Formula, Space group, Case, Functional, Remark, Calculated direct band gap [eV], measured
rock-salt scandium nitride, Fm-3m, "+3% uniaxial strain along [001], other dimensions held", r²SCAN, -, 1.294, "unstrained ScN (rock-salt, Fm-3m): smallest direct gap = 2.1 eV"
SiH, P-3m1, "-3% biaxial strain in the (0001) plane, other dimensions held", GW (G0W0@PBE), -, 3.366, -
Al4P2BiSb, Pmm2, -, PBE+D3(BJ), -, 0.280, -
β-silicon nitride, -, started as P63, HSE03, -, 5.725, "Si3N4 (γ, spinel, Fd-3m): band gap = 5.05 eV"
InAl2Sb3, Imm2, -, GW (G0W0@PBEsol), -, 1.184, -
SnSe (tin selenide), -, "two-dimensional (2D) nanosheet, +3% biaxial strain in its plane", HSE06, "doubtful: the k-points may have missed a band edge, or a crossing of bands", 1.439, -
Bi (bismuth), -, two-dimensional (2D) nanosheet, GGA-PBEsol, -, 0.625, -
LiAsF6, R-3, -, GGA-PBE, -, 5.941, -
In3GaSe4, P3m1, -, PBE+D3(BJ), -, 0.332, -
CuAu-I Al0.5In0.5As, -, +1.2% biaxial strain in the (001) plane, HSE06@PBE, -, 1.355, -
MgLaScO4, I4mm, -, GGA-PBE, -, 2.982, -
B4SbP3, P-43m, -, GLLB-SC, -, 1.404, -
CdSnSe2, R-3m, on the lattice of PbSnSe2, LDA (VWN), doubtful: the gap is so narrow that the bands may be crossed or inverted, 0.358, -
ordered ZnGa1.5Al0.5O4, R-3m, +1.5% biaxial strain in the (0001) plane, PBE0@PBE, -, 5.197, -
B4 magnesium selenide, -, +1.5% biaxial strain in the (11-20) plane, GGA-PBEsol, -, 2.459, "unstrained MgSe (zincblende, F-43m): band gap = 4.0 eV"
AlTaO4 (aluminum tantalate), Pc, -, HSE06@PBE, -, 5.284, -
Cs2TeCl6 (cesium tellurium chloride), Fm-3m, on the lattice of Rb2TeCl6, HSE06@PBE, -, 3.550, -
Cs2LiGaH4F2, C2/m, -1% uniaxial strain along [001], HSE06@PBE, -, 3.613, -
GaAs (gallium arsenide), R-3m, -, GGA-PBEsol, doubtful: the gap is so narrow that the bands may be crossed or inverted, 0.407, GaAs (F-43m): band gap = 1.4 eV (300 K)
ordered Ge0.25Si0.75O2, P2/m, -, HSE06@PBE, -, 5.506, -
arsenopyrite (iron arsenic sulfide), -, -4.5% biaxial strain in the (100) plane, GGA-PBE, doubtful, 0.876, unstrained FeAsS (P21/c): band gap = 0.78 eV
ordered Sn0.5Ge0.5Se0.5S1.5, P1, -, r²SCANh, -, 2.813, -
Bi2ScAlO6, P4/mmm, at 1.5 GPa, GGA-PBEsol, -, 0.990, -
ordered HfSn0.5Ge0.5O4, Immm, -, GGA-PBEsol, -, 1.974, -